DFT results

We ran r²SCAN's bands fitted to HSE06's (with spin-orbit coupling) on Bi4Pb7Te11Se2 [P-1, #2] (temperature: 600, bands: hse06, doping: 19) and found that its Eg used (HSE06+SOC, < 0 for band overlap) is 0.48 eV.